DFT results

Formula	Space group	Method	Remark	Mixing energy relative to Sn$_{3}$SeTe$_{2}$ and Sn$_{3}$SeS$_{2}$ in the Immm structure [meV per atom]
Sn6Se2Te3S	C2	HSE	doubtful: the cell isn't fully relaxed	3.542
Sn$_{6}$Se$_{2}$TeS$_{3}$	C2	r²SCAN	doubtful: the cell and its end members may not have kept one structure	4.282